Computed values

## Ti2Co21B6 (space group Fm-3m)
DFT-r2SCAN results
bulk modulus B0: 237 GPa

## hafnium germanide (Hf2Ge) (space group I4/mcm)
DFT-r2SCAN results
bulk modulus B0: 141 GPa

## lanthanum zinc oxide (La3ZnO) (space group Cmcm)
r2SCAN+rVV10 results
bulk modulus B0: 58 GPa

## cadmium zinc gold telluride (Cd8Zn3AuTe12) (space group P1)
r2SCAN+rVV10 results
bulk modulus B0: 46 GPa

## tantalum vanadium carbide (TaVC) (space group P2/m)
DFT-r2SCAN results
bulk modulus B0: 249 GPa

## Dy-In-Al compound Dy5InAl2 (space group I4/mcm)
DFT-r2SCAN results
bulk modulus B0: 56 GPa

## indium aluminum phosphide (In2AlP3) (space group I-4m2)
DFT-r2SCAN results
bulk modulus B0: 75 GPa

## Zr3Ru4In (space group R-3m)
DFT-r2SCAN results
bulk modulus B0: 193 GPa

## lanthanum iridium bromide (La4Ir2Br) (space group R-3m)
r2SCAN+rVV10 results
bulk modulus B0: 37 GPa

## NiTe7Se8O32 (space group P1)
DFT-r2SCAN results
bulk modulus B0: 32 GPa

## lithium dysprosium palladium oxide (LiDyPd6O8) (space group Pm-3)
DFT-r2SCAN results
bulk modulus B0: 181 GPa

## PbTi4(PO4)6 (space group R-3)
r2SCAN+rVV10 results
bulk modulus B0: 67 GPa